First-principles data

When the Ti-Mo-Tc compound TiMoTc2 (No. 225) is calculated with r2SCAN meta-GGA, the E_form is -0.4 eV per atom.

We ran HSE06 hybrid DFT on Fr4CdP2 (francium cadmium phosphide) (No. 194) and found that its calculated minimum vertical gap between the valence and conduction bands is 0.98 eV.